Computed values

[GGA-PBEsol] Zr-Mo-Ru compound Zr3MoRu2 (No. 123): cell volume per atom = 17.2 Å³ per atom